DFT results

Crystal & System & Method & Result \\
\hline
unpassivated clean AlN(10-10) surface & reaction AlCl3(g) → AlCl2* + Cl* (dissociative adsorption; AlCl2 goes to the N atom and Cl to the Al atom) at two bonded surface atoms (bare Al and bare N), slab model with a 1.23 nm² lateral cell & r2SCAN+rVV10 & R(Al-N) in the transition-state geometry, new bond 1.92 angstrom; R(Cl-Al) in the transition-state geometry, new bond 2.15 angstrom; d(Al–Cl) at the TS (bond cleaved) 3.06 angstrom; lower limit of the transition-state imaginary frequency 40 1/cm \\
clean GaN(000-1)-2×2 with Ga adatoms & reaction Al(CH3)3(g) → Al(CH3)2* + CH3* (dissociative adsorption; Al(CH3)2 goes to the N rest atom and CH3 to the Ga adatom) at an adatom and the nearest rest atom (bare Ga and bare N), 1.05 nm² cell & r2SCAN+rVV10 & R(Al-N) in the transition-state geometry, new bond 1.93 angstrom; R(C-Ga) in the transition-state geometry, new bond 2.38 angstrom; d(Al–C) at the TS (bond cleaved) 2.09 angstrom; lower limit of the transition-state imaginary frequency 157 1/cm \\